When hexagonal indium gallium sulfide (InGaS3) (P6_1) is calculated with r2SCAN, the avg. on-site spring constant k of In is 138 N/m, the avg. on-site spring constant k of Ga is 188 N/m and the avg. on-site spring constant k of S is 136 N/m. When PrCrO3 (Pnma) (at 300 K) is calculated with r2SCAN+U, the lattice thermal conductivity κ_L in the a direction is 7.1 W/(m K), the b-direction phonon thermal conductivity k_ph is 7.7 W/(m K) and the lattice thermal conductivity along the c axis is 8.3 W/(m K). When orthorhombic strontium copper oxide (SrCu2O3) (Cmmm) (calculated at 600 K) is calculated with r2SCAN, the a-axis lattice thermal conductivity of a single 100 nm grain is 4.8 W/(m K), the κ_L ∥ b (within one 100 nm grain) is 3.1 W/(m K) and the intragrain lattice thermal conductivity along c for a grain size of 100 nm is 1.7 W/(m K). We ran r2SCAN+SOC on rhombohedral lithium barium magnesium silicide (Li2BaMg2Si2) (R-3m) (remark: The undoped crystal's own electrons and holes change the coefficient by 10 μV/K or more up to 10²⁰ per cm³ at 300 K, up to 10²⁰ at 600 K and up to 10²⁰ at 900 K, and the second set's often at heavier doping and lower temperature too. Those values, of which some even have their sign reversed, hang on the overlap, and on giving electrons and holes the same relaxation time. r2SCAN can close a real gap. HSE06 gives these bands no gap) and found that its intrinsic conductivity per unit relaxation time (σ/τ) at T = 300 K is 9.7 ×10¹⁸ per Ω m s, its intrinsic conductivity per unit relaxation time (σ/τ) at T = 600 K is 14 ×10¹⁸ per Ω m s and its intrinsic conductivity per unit relaxation time (σ/τ) at T = 900 K is 20 ×10¹⁸ per Ω m s.